Calculated properties

| formula | case | functional | remark | result |
|---|---|---|---|---|
| step HCOOH* + O* → HCOO* + OH* on Mo(110) with a preadsorbed O coverage of 6.2 nm⁻² | 1.12 nm² surface supercell | rev-vdW-DF2 | not checked against measurements; the layer rearranges into a higher form than its reference, and a lower one may exist | reaction energy (each species adsorbed separately) -0.35 eV |
| the reaction Al(CH3CH(CH2)CH3)* → Al* + CH3CH(CH2)CH3* on Al/Sc-terminated Al3Sc(111) precovered with 13.8 Al per nm² | 1.16 nm² cell | optB88-vdW//rev-vdW-DF2 | this method puts whole depositions too far uphill | reaction energy (each species adsorbed separately) 0.40 eV |
| methylated a-SiO2 (SiOCH model) with 2.8 Si-CH3 and 1.4 OH per nm² | reaction O-H* + PH2(tBu) → O-PH(tBu)* + H2 (PH2(tBu) = (tert-butyl)phosphine), 1.45 nm² surface unit cell | r2SCAN+rVV10 | not checked against measurements; one patch of a glass that a learned potential made; the slab may have a lower form | reaction energy (from the separated reactants to the adsorbed products) -0.27 eV; reaction energy (from the separated reactants to the separated products) -0.23 eV; desorption energy of the gaseous product 0.03 eV |
| the reaction HCN* → CH* + N* on Si-terminated IrSi(011) (axes b < a < c) | - | RPBE//rev-vdW-DF2 | not checked against measurements | reaction energy (each species adsorbed separately) 1.65 eV |
| β-Si3N4(0001) with 6.0 F and 6.0 NH per nm² | ligand transfer F* + Sn(acac)2 → acac* + SnF(acac), which hands acac to a top Si atom (originally bonded to 3 N and 1 F), 1.50 nm² cell | RPBE//r2SCAN+rVV10 | not checked against measurements; the product has a lower form | reaction energy (from the separated reactants to the separated products) 1.12 eV; desorption energy of the gaseous product -0.51 eV |
| *CH3CCH → *CH3C + *CH on the Al-terminated (110) facet of Al3Ti | - | RPBE//rev-vdW-DF2 | not checked against measurements | reaction energy (each species adsorbed separately) 0.36 eV |
| reaction cyclo[CH2CH2CH2CH2CH2]* → cyclo[CH2CH2CH2CH2CH]* + H* on Si-terminated ZrSi2(021) (axes c < a < b) | - | optB88-vdW//rev-vdW-DF2 | not checked against measurements | reaction energy (each species adsorbed separately) -0.66 eV |
| Ru(0001) with a terrace F coverage of 4.0 nm⁻² | etch step *RuF4 + *F → RuF5(g) (the Ru is an adatom, and takes F from the terrace), surface unit cell of 1.01 nm² | RPBE//r2SCAN+rVV10 | not checked against measurements; the initial surface has a lower form; the open-shell product is less sure | reaction energy (to the separated products) 2.64 eV |
| scission of surface-bound B2 to 2 surface-bound B atoms on the Al/Co termination of CoAl(110) | - | r2SCAN+rVV10//rev-vdW-DF2 | not checked against measurements; the surface itself rearranges; the slab's lower magnetic state isn't used | reaction energy (each species adsorbed separately) -1.19 eV |
| the reaction Ni(dmap)2* + H* → Ni(dmap)* + Hdmap* on Al/Ni-terminated NiAl(110) | Hdmap: 1-dimethylamino-2-propanol, dmap: 1-dimethylamino-2-propoxide | r2SCAN+rVV10//rev-vdW-DF2 | this method puts whole depositions too far uphill | reaction energy (each species adsorbed separately) -0.05 eV |
| reaction Mo((CH3)3CN)2(CH3NCH2)(N(CH3)2)* → Mo((CH3)3CN)2(N(CH3)2)* + CH3NCH2* on Si-terminated Mo3Si(110) | - | rev-vdW-DF2 | this method puts whole depositions too far uphill | reaction energy (each species adsorbed separately) -0.69 eV |
| the reaction cyclo[CH2CH2CH2CH2CH2CH2]* → cyclo[CH2CH2CH2CH2CH2CH]* + H* on Si-terminated TiSi(210) (axes b < c < a) | - | optB88-vdW//rev-vdW-DF2 | not checked against measurements | reaction energy (each species adsorbed separately) 0.48 eV |
| clean TiN(100) | reaction [C2H6N]* + Ru(PhEt)(Et-chd) → [C2H6N]Ru(PhEt)* + Et-chd (Ru(PhEt)(Et-chd) = (1-ethyl-1,4-cyclohexadiene)(ethylbenzene)ruthenium) at a full inhibitor layer of bis(dimethylamino)dimethylsilane (bound by SiMe2(NMe2)2 → SiC4H12N* + C2H6N*; 1.1 per nm²), less one molecule per cell,, 1.78 nm² surface unit cell | optB88-vdW//r2SCAN+rVV10 | not checked against measurements | reaction energy (from the separated reactants to the separated products) -0.25 eV |
| acac-release step SiHOC(CH3)(CHC(CH3)(O))* ⟶ acac* + SiH* at the Co(0001) surface | acac: acetylacetonate | rev-vdW-DF2 | not checked against measurements | reaction energy (each species adsorbed separately) 0.20 eV |
| Al–ligand bond cleavage in Al(N(CH3)2)2* yielding Al(N(CH3)2)* and N(CH3)2* on the Al/Rh-terminated RhAl(110) slab | - | rev-vdW-DF2 | this method puts whole depositions too far uphill | reaction energy (each species adsorbed separately) 0.41 eV |
| a-SiC:H with 42 at.% H (modeled as Si40C44H60) | reaction Si-H + HCl → Si-Cl + H2 of one molecule with one Si-H bond, evaluated at one typical 1.48 Å bond, with the attacked Si centre forming one Si–H bond (1.48 Å) and three Si–C bonds (1.85, 1.87, 1.89 Å), and the displaced H linked to 1 Si | PBE0-D3(BJ) on r2SCAN+rVV10 geometries | the same calculation in r2SCAN+rVV10 missed its lab check on reaction energies; the glass is a bond-switching model | reaction energy (from the free gas and the empty glass, with the by-product removed to the gas, negative if favourable) -0.54 eV |
| breakdown of CHCCCHCHC already adsorbed on rhodium (211) into CCHCHC* and CHC* | - | optB88-vdW//rev-vdW-DF2 | not checked against measurements | reaction energy (each species adsorbed separately) -0.56 eV |
| hydrogenated amorphous SiCN with 39 atomic percent hydrogen (simulated as Si36N22C28H54) | reaction Si-CH3 + H2S → Si-SH + CH4 of one molecule with one Si-CH3 bond, attack on Si (linked to 1 H, 3 C) with C leaving (linked to 3 H, 1 Si, at 105°/113°/114° to the breaking bond), for one representative linkage of 1.87 Å | r2SCAN on r2SCAN+rVV10 geometries | the same calculation in r2SCAN+rVV10 missed its lab check on reaction energies; the glass is a bond-switching model | reaction energy (from the free gas and the empty glass, with the by-product removed to the gas, negative if favourable) -0.81 eV |
| reaction Ru(cyclo[CCHCHCHCHCH])* → Ru* + cyclo[CCHCHCHCHCH]* on Ru/Si-terminated CsCl-type RuSi(110) | - | rev-vdW-DF2 | this method puts whole depositions too far uphill | reaction energy (each species adsorbed separately) 0.67 eV |
| fragmentation Ta(CH3O)2N(a) → Ta(CH3O)N(a) + CH3O(a) on (10-11)-oriented ε-TaN with nitrogen termination | - | r2SCAN+rVV10//rev-vdW-DF2 | this method puts whole depositions too far uphill | reaction energy (each species adsorbed separately) 0.20 eV |
| otherwise H-covered Si(001)-2×1 | reaction GeH3* → GeH* + H2(g) (elimination from an adsorbed fragment; the group's H leaves with one of its own H atoms) at the two atoms of one dimer (Si-GeH3 and Si-H), 2.36 nm² cell | rev-vdW-DF2//r2SCAN+rVV10 | not checked against measurements; the surface rearranged as it relaxed | reaction energy (to the separated products) 1.21 eV; reaction energy (to the adsorbed products, before desorption) 1.17 eV; desorption energy of the gaseous product 0.04 eV |
| the reaction MoF* + H* → Mo* + HF* on Mo/Si-terminated tetragonal MoSi2(110) | - | rev-vdW-DF2 | this method puts whole depositions too far uphill | reaction energy (each species adsorbed separately) 1.73 eV |
| elementary step CH3C(CH2)OH* + * → CH3C(CH)OH* + H* on RuAl(100) with Al termination | - | RPBE//rev-vdW-DF2 | not checked against measurements | reaction energy (each species adsorbed separately) 0.17 eV |
| ring opening of adsorbed cyclo[CCHCHCHCH] to CHCHCHCCH* on Cu(111) | - | r2SCAN+rVV10//rev-vdW-DF2 | not checked against measurements | reaction energy (each species adsorbed separately) 0.66 eV |
| HCO* → CO* + H* on the Si-terminated tetragonal WSi2(112) surface | - | RPBE//rev-vdW-DF2 | not checked against measurements | reaction energy (each species adsorbed separately) -0.09 eV |
| Ir(111) with a terrace O coverage of 1.0 nm⁻² | etch step *IrO2 + *O → IrO3(g) (the Ir is an adatom, and takes O from the terrace), surface unit cell of 1.02 nm² | RPBE//r2SCAN+rVV10 | not checked against measurements | reaction energy (to the adsorbed products, before desorption) 0.91 eV |
| elementary step Al(C2H5)I* + * → Al(C2H5)* + I* on Al3Ta(110) with Al termination | - | rev-vdW-DF2 | this method puts whole depositions too far uphill | reaction energy (each species adsorbed separately) 0.33 eV |
| the reaction AlCl3* → AlCl2* + Cl* on Al/Ir-terminated IrAl(110) | - | r2SCAN+rVV10//rev-vdW-DF2 | this method puts whole depositions too far uphill | reaction energy (each species adsorbed separately) -0.01 eV |
| Ti(0001) with a terrace Cl coverage of 5.1 nm⁻² | etch step *TiCl2 + *Cl → TiCl3(g) (the Ti is an adatom, and takes Cl from the terrace), surface unit cell of 1.19 nm² | rev-vdW-DF2//r2SCAN+rVV10 | not checked against measurements; its electronic state is in doubt; r2SCAN+rVV10's magnetism here may be an artefact; the open-shell product is less sure | reaction energy (to the separated products) 5.01 eV |
| bond scission in adsorbed CHOH yielding HCO* + H* on the Ni/Si termination of NiSi(010) (Miller indices for b < a < c) | - | rev-vdW-DF2 | not checked against measurements | reaction energy (each species adsorbed separately) -0.75 eV |
| hydroxylated m-ZrO2(-111) with 4.5 bridging OH/nm² | reaction O-H* + HfCp2Cl2 → O-Hf(C5H5)Cl2* + CpH (HfCp2Cl2 = dichlorobis(cyclopentadienyl)hafnium), 1.33 nm² surface unit cell | r2SCAN+rVV10 | not checked against measurements; other bonds change too; the gaseous product is hardly bound there | reaction energy (from the separated reactants to the adsorbed products) -0.89 eV |
| clean Si(001)-2x1 with its in-plane lattice constant changed by −1.5% | reaction Ge (second layer) + Si (top layer) → Ge (top layer) + Si (second layer) (direct exchange between the top two layers; the two bonded atoms swap places directly, with no adatom or vacancy to help), surface cell area 2.29 nm² | HSE06-D3(BJ)//r2SCAN+rVV10 | not checked against measurements; a bare dimer is flat rather than buckled in some state; its electronic state is in doubt | reaction energy -0.19 eV; reaction energy (to the product, at the best site found) -0.34 eV |